Computed values

DFT (r2SCAN) gives Cu6InO8 (Fm-3m) a shear modulus of 41 GPa and a Young's modulus of 114 GPa. DFT (r2SCAN) predicts that the (001) surface of ZrS (P4/nmm) has a surface energy of 0.35 J/m2. DFT (r2SCAN) gives Li₆Mg₃Tl (P2₁/m, monoclinic) a spin polarisation of the current, negative for the minority spin of 0.00 %, a lowest plasma frequency of any direction of 4.63 eV, a highest plasma frequency of any direction of 5.88 eV, a resistivity times mean free path of 14.7 10⁻¹⁶ Ω m², a resistivity times mean free path, along the best axis of 11.4 10⁻¹⁶ Ω m² and a resistivity times mean free path, along the worst axis of 18.6 10⁻¹⁶ Ω m². DFT (r2SCAN) gives Mg3MnTe4 (P-4m2) a largest longitudinal piezoelectric strain coefficient of 3.1 pC/N, a largest longitudinal piezoelectric stress coefficient of 0.12 C/m², a largest transverse coefficient e31,f of a clamped film of 0.11 C/m², a hydrostatic piezoelectric coefficient of 0.0 pC/N and a largest piezoelectric shear coefficient of 5.68 pC/N. DFT (r2SCAN) predicts that spinel CdIn2O4 (Fd-3m) has an electron-phonon coupling λ with 0.05 electrons per atom in r2SCAN of 0.117, a logarithmic mean energy of the phonons that couple with 0.05 electrons per atom in r2SCAN of 39.7 meV, a superconducting temperature by anisotropic theory with 0.05 electrons per atom in r2SCAN of 0.0 K and a superconducting temperature with 0.05 electrons per atom in r2SCAN of 0.0 K. Boltzmann equation in r2SCAN predicts that Cu2Al2TeS3 (C2) has a share of the lattice thermal conductivity that is tunnelling between modes at 300 K by the Boltzmann equation in r2SCAN of 2.06 %, a ratio of the best direction's lattice thermal conductivity to the worst's at 300 K by the Boltzmann equation in r2SCAN of 1.26, a lattice thermal conductivity in its worst direction at 300 K by the Boltzmann equation in r2SCAN of 5.03 W/(m K), a mean width of the phonons, as a share of their frequency, at 300 K by the Boltzmann equation in r2SCAN of 3.22 % and a mean lattice thermal conductivity in r2SCAN at 300 K of 5.76 W/(m K). DFT (r2SCAN) predicts that NdFe₅Ga₇ (Imm2, orthorhombic) has a formation energy of -0.26 eV/atom. When Al2O3 (phase not stated) is measured, the mean surface energy is 0.905 J/m² (polycrystal). DFT (r2SCAN) gives the (201) surface of Al2O3 (Pbcn) a surface energy of 1.70 J/m2. DFT (r2SCAN) gives AcIr₂Ge₂ (P4/nmm, tetragonal) a net magnetic moment of 0.00 μB/atom. DFT (r2SCAN) predicts that Y₆OsO₁₂ (R-3, rhombohedral) (remark: the magnetic order is undecided) has a largest atomic moment of 0.91 μB, a magnetisation of 0.09 T and a lead of parallel spins over the best other order of -1 meV per magnetic atom. DFT (r2SCAN) gives RbNaTa2O6 (P4/mmm) an electronic permittivity by r2SCAN of 4.90. DFT (r2SCAN) predicts that RaSiO₃ (Pm-3m, cubic) has a density-of-states mass of the electrons of 0.18 mₑ, a density-of-states mass of the holes of 5.77 mₑ, an electron mass in the lightest direction of 0.19 mₑ, an electron mass in the heaviest direction of 0.19 mₑ, a distance from the electrons' edge to the other spin's of 0.00 eV and a holes' least distance to the next band, among the states near their edge of 0.00 eV.